Computed values

formula  symmetry  system  method  remark  result
hexagonal AlN (P63mc) with Bi substituting for 2.78% of the N atoms (1.3×10²¹ cm⁻³)  -  neutral dopants in a periodic supercell, undoped r2SCAN lattice parameters, without SOC  HSE06 on r²SCAN geometries  not checked against measurements  computed mean energy of the lowest Bi p level in the gap (above the valence band edge) 1.89 eV; computed bottom of the lowest Bi p level in the gap (above the valence band edge) 1.83 eV; computed top of the lowest Bi p level in the gap (above the valence band edge) 1.94 eV; filling of the lowest Bi p level in the gap 100 %; share on Bi of the lowest Bi p level in the gap 46 %
Mo(C₆H₆)(CO)₃* → Mo(cyclo[CCHCHCHCHCH])(CO)₃* + H* on C₆H₆-precovered Mo(110) (1.7 C₆H₆/nm²)  -  lateral cell area: 1.75 nm²  harmonic transition-state theory on optB88-vdW//rev-vdW-DF2  the same calculation in rev-vdW-DF2 missed its lab check on clean surfaces' barriers; the barrier may be too high, as the path starts above the reactants' lowest state; may be too fast, as any rise to the separated fragments isn't counted  log10 of the forward rate constant in s⁻¹ (200 °C) -8.4; log10 of the forward rate constant in s⁻¹ (300 °C) -4.5; log10 of the forward rate constant in s⁻¹ (400 °C) -1.8; log10 of the reaction probability per collision from the gas (300 °C, if the layer doesn't block it) 0.0
bare Ir(111) surface  -  ordered monolayer of the thiol C7H8S (R-SH → RS* + ½ H2, R = benzyl), 3.93 molecules/nm², 2 per cell  optB88-vdW on rev-vdW-DF2 geometries  not checked against measurements; a thicker slab probably binds a little more strongly  reaction energy per molecule (from the uncoated surface and the gas, negative if favourable) -2.22 eV
monoclinic HfO₂  P2₁/c  Ti(Hf)–Al(Hf) pair, charge 0, spin 1/2, about C1 symmetry, nucleus: O with 1 Ti at 1.89 Å and 2 Hf at 2.12 to 2.21 Å, 2.65 Å from the atom with the most spin  r²SCAN on HSE06 geometries  a lower, rearranged state exists  net spin on the atom (in its Voronoi cell) 0.055 electrons
a-Ga-Zn-O (cation ratio Ga:Zn = 1:1)  -  O atom (bonded to 1 Ga and 2 Zn; 3.31 Å from the defect) at an O vacancy (charge 0; the missing O was bonded to 4 Zn; nearest metals Zn at 1.8 Å, Zn at 1.8 Å, Zn at 1.9 Å, Zn at 3.0 Å and Ga at 3.3 Å)  HSE06 on r²SCAN geometries  such values missed their lab check; a learned potential made the glass; the sign means little, as η is near 1  quadrupole coupling C_Q of ¹⁷O -3.73 MHz
RhCp(CO)2 adsorbed on Rh(111) precovered with 7.6 CO per nm²  -  lateral cell area: 1.57 nm²  rev-vdW-DF2  -  shortest bond from adsorbate Rh to surface Rh 2.60 Å; shortest bond from adsorbate C to surface Rh 1.94 Å; longest Rh-C bond length within the adsorbate 2.28 Å; longest C-C bond length within the adsorbate 1.44 Å; C-O bond length within the adsorbate 1.17 Å
corundum (Al₂O₃)  -  Si(Al)–C(O) pair, charge state +2, C1 symmetry  PBEsol at r²SCAN's lattice  -  bond length C-O (at the defect, 80-site cell, one k-point) 1.542 Å; mean distance from Si to 3 O neighbours (for the defect's Si, 80-site cell, one k-point) 1.789 Å
amorphous In-Ga-Zn oxide (In:Ga:Zn = 2:1:2)  -  O atom (neighbours Zn at 2.01 Å (which has 4 O), In at 2.10 Å (4 O), In at 2.23 Å (5 O), In at 2.28 Å (6 O)), defect-free, quenched sample 6, 1 eV broadening, energy scale calibrated to ZnO's measured peak  r²SCAN with half a core hole  not checked against measurements; a learned potential made the glass  peak cross-section of the O K-edge absorption (1st of 3 peaks) 1.23 Mb; peak cross-section of the O K-edge absorption (2nd of 3 peaks) 0.93 Mb; peak cross-section of the O K-edge absorption (3rd of 3 peaks) 0.58 Mb
cyclo[CH₂CH₂CH₂CH₂CH]* + * → cyclo[CH₂CH₂CH₂CHCH]* + H* on Mo/Si-terminated MoSi₂(110) of the tetragonal polymorph  -  -  rev-vdW-DF2  this method missed its lab check; only an estimate, as no saddle converged  activation barrier from the adsorbed reactant 0.50 eV
triclinic ordered GeSe₀.₂₅S₀.₇₅  P1̄  point defect Al(Ge), chemically ordered alloy, 2i site, 3 S neighbors, mean bond length 2.44 Å  r²SCAN+rVV10 with HSE06 band edges  a charge may not be stable; this method missed its lab check on levels  zero phonon line (hole capture at charge -1) 0.84 eV; relaxation energy (hole capture at charge -1) 0.41 eV; classical barrier to nonradiative capture (hole capture at charge -1) 0.11 eV
gas-phase dissociative electron attachment e⁻ + ScH(NEtMe)2 → ScH(NEtMe) + NEtMe⁻  -  -  B2GP-PLYP-D3(BJ)//ωB97X-D3(BJ)  not checked against measurements  thermochemical threshold energy at 0 K 3.35 eV
amorphous In-Zn oxide (In:Zn = 2:1)  -  O atom (of a hydroxyl; neighbours Zn at 2.02 Å (which has 4 O), Zn at 2.09 Å (4 O), In at 2.33 Å (6 O); H at 0.967 Å; 0.97 Å from the defect) at interstitial H (charge +1; as a hydroxyl; nearest metals Zn at 2.4 Å, Zn at 2.5 Å, Zn at 2.5 Å, In at 2.8 Å and Zn at 2.9 Å)  HSE06 on r²SCAN geometries  such values missed their lab check; a learned potential made the glass  quadrupole coupling C_Q of ¹⁷O -7.23 MHz; field-gradient asymmetry η 0.17
cubic ZrN  Fm3̄m  stretched along [100] with all other stress components relaxed to a constant 8 GPa hydrostatic pressure, stress and strain in excess of their hydrostatic values  r2SCAN meta-GGA  past the first instability in r2SCAN  lowest phonon frequency (over a small supercell's wavevectors without the translations, negative if imaginary, at 10% tensile strain) -1.78 THz; lowest phonon frequency (over a small supercell's wavevectors without the translations, negative if imaginary, at 12.5% tensile strain) -7.17 THz
A-La₂O₃  -  V(La)–Hf(La) pair, lowest-energy structure taken separately for each charge  DD-r²SCAN  not checked against measurements  transition level above valence band (0/-2) 2.04 eV; pressure coefficient of the transition level's height above the valence band (0/-2) 1 meV/GPa; pressure coefficient of the transition level's depth below the conduction band (0/-2) 2 meV/GPa
amorphous HfO₂ film on amorphous SiO₂  -  Hf atom (bonded to 5 O at 1.93 to 2.19 Å and 1 H at 2.32 Å; bonded to the added H; 1.4 Å into the amorphous HfO2 from the interface) at an O vacancy with added H (charge +1; at the interface) in a stack  HSE06 hybrid DFT  one small model of the interface  intrinsic-atomic-orbital (IAO) charge of Hf (ground state) 1.53 e
ordered Hf₀.₅Zr₀.₅O₂  Pc  W(Hf)–Ga(Hf) pair, polar orthorhombic phase, Hf and Zr in alternate (001) planes, charge -2, spin 3/2, about C1 symmetry, nucleus: W with 6 O at 2.05 to 2.20 Å, part of the defect and with the most spin  HSE06 hybrid DFT  transition-metal guests' couplings missed their lab check; the orbital term is left out, and may be large; the isotropic part lacks core polarization; in a test radical the isotropic part was over 25% off the all-electron value  axial ¹⁸³W hyperfine coupling b (A∥ = a + 2b) -2.91 MHz
reaction cyclo[CCCH₂CHCHCHCHCH]* → cyclo[CCCH₂CCHCHCHCH]* + H* on Al/Cu-terminated θ-CuAl₂(101)  -  -  rev-vdW-DF2  this method missed its lab check  activation barrier from the adsorbed reactant 1.71 eV
diffusion of the Co self-interstitial along the coincidence interface of Si-terminated CoSi2(111) with N-terminated WC-type TaN(0001)  -  7:12 surface unit cells, twist angle 10.9°, in-plane strain in TaN of -2.2% and -2.2%  DFT (PBEsol)  the same calculation in r2SCAN missed its lab check; an idealized interface; not relaxed in its magnetic state; a lower structure may exist; the clean interface may be only metastable  migration barrier (along [-101]) 1.80 eV; migration barrier (along [1-21]) 1.80 eV; migration barrier in the easiest direction minus the bulk's -0.78 eV; migration barrier in the easiest direction minus the bulk's, plus the segregation energy -0.90 eV
wurtzite ZnO  P63mc  N on O's site next to S on O's site, charge 0, spin 1/2, about Cs symmetry, nucleus: Zn with 1 N at 1.97 Å and 3 O at 2.00 Å, 1.97 Å from the atom with the most spin  HSE06 hybrid DFT  -  quadrupole coupling eQVzz/h of ⁶⁷Zn -10.4 MHz; field-gradient asymmetry η 0.70; net spin on the atom (in its Voronoi cell) 0.011 electrons; net s spin on the atom (in its PAW sphere) -0.003 electrons; net p spin on the atom (in its PAW sphere) 0.001 electrons; net d spin on the atom (in its PAW sphere) 0.014 electrons
pristine TiN(100)  -  C atom (bonded to H, 2 C and Ru; one of 5 alike) of intact adsorbed RuCpEt(CO)2, adsorbed at an areal density of 0.86/nm²  r²SCAN ΔSCF on r²SCAN+rVV10 geometries  not checked against measurements; the hole is probably overscreened in this small cell; a charge-transfer final state, so the main line may lie higher  core-level C 1s binding-energy shift (relative to C bonded to H, 2 C and Ru in gaseous RuCpEt(CO)2, after adding the adsorbate-free surface's work function) -2.45 eV; final-state (screening) part of the C 1s shift (relative to C bonded to H, 2 C and Ru in gaseous RuCpEt(CO)2, after adding the adsorbate-free surface's work function) -1.82 eV
CaO  Fm-3m  in tension along [110], other stresses relaxed  r2SCAN meta-GGA  past the first instability in r2SCAN  distance between the Ca-O neighbours that the load stretches most (at 17.5% tensile strain) 2.598 Å; distance between the Ca-O neighbours that the load stretches most (at 20% tensile strain) 2.633 Å; distance between the Ca-O neighbours that the load stretches most (at 22.5% tensile strain) 2.669 Å; distance between the Ca-O neighbours that the load stretches most (at 25% tensile strain) 2.705 Å; distance between the Ca-O neighbours that the load stretches most (at 27.5% tensile strain) 2.742 Å; distance between the Ca-O neighbours that the load stretches most (at 30% tensile strain) 2.780 Å
Y-doped cubic SrTiO₃ (Pm-3m) with 12.5% of the Sr sites substituted (2.1×10²¹ cm⁻³)  -  neutral dopants in a periodic supercell, undoped r2SCAN lattice parameters, without SOC  r2SCAN meta-GGA  not checked against measurements; forms that distort the whole host were lower  shift of the valence band edge on doping (aligned at the host's cores) -0.099 eV; spectral weight kept by the valence band edge 98 %; share of the valence band edge on Y 0.2 %; shift of the conduction band edge on doping (aligned at the host's cores) 0.104 eV; spectral weight kept by the conduction band edge 99 %; share of the conduction band edge on Y 1.1 %
HF* dissociation to F* and H* on the Al-terminated Ni₂Al₃(101̄1) surface  -  -  RPBE//rev-vdW-DF2  not checked against measurements  reaction energy (each species adsorbed separately) -2.09 eV
a-In-Ga-O (cation ratio In:Ga = 3:1)  -  O atom (bonded to 3 In and 1 Ga at 2.02 to 2.16 Å), quenched structure 8, no defects  r²SCAN with semicore states  such values missed their lab check; a learned potential made the glass  quadrupole coupling C_Q of ¹⁷O -1.07 MHz
free-standing (101) slab of tetragonal (P42/nmc) Hf₀.₅Zr₀.₅O₂ with 6 cation layers  -  Miller indices referred to a 3.6 × 3.6 × 5.2 Å cell, Hf and Zr alternating plane by plane, unpassivated, 1 Mg on Hf sites and 1 O vacancy per 45 Å² surface cell, dopants in the central layers  r²SCAN+rVV10  not checked against measurements; includes the doped film's leaving its phase; the k-mesh can miss a band edge  ionisation energy (face with the higher vacuum level) 6.69 eV; ionisation energy (face with the lower vacuum level) 6.62 eV; electron affinity (face with the higher vacuum level) 2.61 eV; electron affinity (face with the lower vacuum level) 2.54 eV; computed band gap (counting any surface states) 4.08 eV
reconstructed β-Si₃N₄(0001) surface, free of adsorbates  -  one impact of a neutral 5 eV O atom, normal incidence, impact parameters 1.78 Å to N (0.8 Å deep) and 0.46 Å to Si (1.9 Å deep), slab at 0 K, depth measured from the topmost host atom, positive inward  r²SCAN molecular dynamics  the total energy wasn't well conserved; one trajectory, not a mean  kinetic energy of the slab (at 1.1 fs) 0.00 eV; kinetic energy of the slab (at 9.1 fs) 0.01 eV; kinetic energy of the slab (at 16.8 fs) 0.03 eV; kinetic energy of the slab (at 24.8 fs) 0.25 eV; kinetic energy of the slab (at 31.3 fs) 1.39 eV; kinetic energy of the slab (at 40.2 fs) 2.33 eV
gas-phase protolysis Ni(CH2CHCH2)Cp + HBr → NiCpBr + CH3CHCH2  -  -  transition-state theory with Eckart tunneling on PW6B95-D3(BJ)//ωB97X-D3(BJ)  the same calculation in ωB97M-V missed its lab check on rates; needs a change of spin, so may be far slower; another path, which needs no crossing of spins, may set the rate  log10 of the rate constant in cm³ molecule⁻¹ s⁻¹ (100 °C, triplet path, high-pressure limit) -20.4; log10 of the rate constant in cm³ molecule⁻¹ s⁻¹ (200 °C, triplet path, high-pressure limit) -18.5; log10 of the rate constant in cm³ molecule⁻¹ s⁻¹ (300 °C, triplet path, high-pressure limit) -17.3; log10 of the rate constant in cm³ molecule⁻¹ s⁻¹ (400 °C, triplet path, high-pressure limit) -16.4
Ru2Al3  I4/mmm  Ni on Al's site, the lowest of the inequivalent sites  optB86b-vdW on r²SCAN geometries  not checked against measurements  solution energy (against bulk Ni and bulk Al) 1.55 eV
wurtzite GaN  P6₃mc  V(Ga)–S(N) pair, net spin moment: 2 μB for charge 0, 1 μB for charge -1  HISS  such values missed their lab check  vertical emission energy if radiative (electron capture at charge 0) 1.39 eV; vertical photoionization energy (electron release from charge -1) 2.79 eV; vertical emission energy if radiative (hole capture at charge -1) 1.27 eV; vertical photoionization energy (hole release from charge 0) 2.67 eV
α-cristobalite SiO₂(101) with 4.9 F atoms per nm²  -  ligand transfer F* + CH3OH → OCH3* + HF, which hands OCH3 to a top Si atom (originally bonded to 3 O and 1 F), A = 1.63 nm² per surface cell  r²SCAN+rVV10  -  Bader charge of the reacting Si atom at the transition state 3.36 e; Bader charge of the reacting F atom at the transition state -0.80 e; Bader charge of the reacting H atom at the transition state 0.68 e; Bader charge of the reacting O atom at the transition state -1.36 e
bare GaAs(110)  -  surface As atom (bonded to H and 3 Ga; 0.3 Å below the adsorbate-free surface's top heavy atom) beside the adsorbed product of the step NH3 → NH2* + H* (NH3 dissociates at a bond to H), coverage 0.74 per nm²  HSE06 ΔSCF on r²SCAN+rVV10 geometries  its lab check passed, but had no case like this; its calibration, in a metal, may not carry over; the product may have lower forms  core-level As 3d5/2 binding energy (from the vacuum level of the adsorbate-free surface, calibrated to one measured line) 46.33 eV
SnF₄(001) surface  -  reaction Sn* + 4 F* + 4 H2(g) → Sn vacancy + SnH4(g) + 4 HF(g) at a top Sn atom (originally bonded to 6 F), A = 1.65 nm² per surface cell  HSE06-D3(BJ)//r²SCAN+rVV10  r2SCAN+rVV10 missed its lab check on which materials etch  overall reaction energy per atom removed 4.85 eV